Computed values

PBEsol ΔSCF on r2SCAN+rVV10 geometries predicts that a surface O atom (bonded to 2 Hf, and to Si of the adsorbate; 0.1 Å above the adsorbate-free surface's top heavy atom) beside the adsorbed product of the step SiH2(NEt2)2 → SiH2(NEt2)* + NEt2* on clean (-111) face of HfO2 in the monoclinic phase (at a coverage of 0.76/nm²) (remark: its lab check passed, but had no case like this; the product may have lower forms) has an O 1s binding energy (referenced to the vacuum level of the adsorbate-free surface, calibrated to one measured line) of 536.54 eV and an O 1s core-level shift with respect to the substrate line of 0.89 eV.